DFT results

[r²SCAN+rVV10] AsI3Pb6Sb2 (space group C2/m): normalized first moment of the occupied I 5p projected density of states about EF = -3.64 eV
[DFT-r2SCAN] GeMoTi (space group Pnma): interband ε2 at 0.5 eV = 70, interband ε2 at 0.75 eV = 39, interband ε2 at 1 eV = 34, interband ε2 at 1.25 eV = 26, interband ε2 at 1.5 eV = 26, interband ε2 at 2 eV = 26
[r²SCAN+rVV10] Ba2S5Sn (space group P21/c): conduction-band density-of-states effective mass = 2.5 m_e, conduction-band effective DOS at 300 K = 9.7e+19 cm^-3, gap to the next-higher conduction band = 0.00 eV, effective mass of holes = 6.1 m_e, hole DOS mass mdh = 6.3 m_e, effective DOS Nv (T = 300 K) = 4e+20 cm^-3
[r²SCAN+rVV10] C12H14CuN4O4 (space group P21): Vzz(Cu) = 4.26 ×10²¹ V/m², electric field gradient asymmetry η at the copper nucleus = 0.97, magnitude of e²qQ/h at the Cu site = 22.7 MHz, maximum copper nuclear quadrupole resonance (NQR) frequency = 13.0 MHz